First-principles data

Crystal  System  Method  Remark  Result
a Ga dangling bond (backed by three N) near the interface of SiO2 on the polar faces of GaN  0.7 Å into the GaN from interface 1, the Ga face, (0001), of GaN against SiO2, total charge +1, reaction: Ga-H + H on an anion → bare Ga + H2  r2SCAN + harmonic transition-state theory  one path at one site in one model; only H's modes are counted, with one too many at the saddle; no tunnelling; not checked against measurements  KIE (k_H/k_D) of the forward reaction at 125 °C 1.5; KIE (k_H/k_D) of the forward reaction at 400 °C 1.2
Σ99 (557)[1-10] symmetric tilt grain boundary in fcc Cu  -  LAK + Landauer transport  the same calculation in r2SCAN missed its lab check; a lower structure may exist; may depend on the cell's size  area-specific resistance 0.119 fΩ m²; mean electron reflection probability 11.7 %; conductance per area from the Landauer formula 0.9839 ×10¹⁵ S/m²
OH-terminated amorphous Al2O3 (7.2 OH nm⁻²)  MoO2Cl2 adsorbed on a full inhibitor layer of iodoethane (bound by EtI + H* → C2H5* + HI; 4.5 per nm²), lateral cell area: 1.11 nm²  transition-state theory on HSE06-D3(BJ)//r2SCAN+rVV10  not checked against measurements; one patch of a glass that a learned potential made; the slab has a lower form; with estimated vibrations  Arrhenius activation energy E_a,des for desorption of the intact molecule, T = 400 °C 1.04 eV; log10(k_des/s⁻¹) for molecular desorption at 250 °C 8.0; log10(k_des/s⁻¹) for molecular desorption at 400 °C 10.3; log10(k_des/s⁻¹) for molecular desorption at 550 °C 11.7
Si3N4-covered Si(111)  N dangling bond (backed by three Si) (charge -1; 5.1 Å into the amorphous Si3N4 from the interface; nearest its centre are N at 0.0 Å, Si at 1.7 Å and Si at 1.8 Å) in a stack  PBEsol on HSE06 geometries  atoms' shifts narrowly missed their lab check; one small model of the interface  defect-induced initial-state Si 2p binding-energy shift for one atom 3.4 Å from the defect center (higher-valued of 2 site types at that distance) -0.39 eV